First-principles data

| formula | space group | functional | result |
|---|---|---|---|
| ZrAu | P4/mmm | DFT-r2SCAN | mass density 11.93 g/cm3; E_coh 4.90 eV per atom; DOS at E_F 0.88 per eV per atom |
| Cd2SnSiP4 | I-4 | DFT-r2SCAN | mass density 4.41 g/cm3; energy above the lowest-energy combination of other phases 4 meV per atom; E_coh 3.18 eV per atom |
| Al2BiYO6 | #146 | DFT-r2SCAN | mass density 7.06 g/cm3; energy above the lowest-energy combination of other phases 67 meV per atom; E_coh 5.98 eV per atom |
| Ir3Ni | #139 | DFT-r2SCAN | mass density 19.65 g/cm3; energy above the lowest-energy combination of other phases 17 meV per atom; E_coh 6.47 eV per atom; DOS at E_F 0.99 per eV per atom |